First-principles data

Formula  Space group  System  Theory  Remark  Formation energy with Fermi level at valence band top (charge +1) [eV]  Formation energy with Fermi level at valence band top (charge 0) [eV]  Formation energy with Fermi level at valence band top (charge -1) [eV]  Formation energy with Fermi level in mid gap [eV]
zinc blende AlP  F-43m  manganese substituting for aluminum (Mn_Al), best-case growth conditions for incorporation, μ_Mn = -0.71 eV and μ_Al = -0.98 eV with the elemental standard states as zero  r2SCAN with HSE06 band edges  not checked against measurements  0.79  1.23  2.19  1.05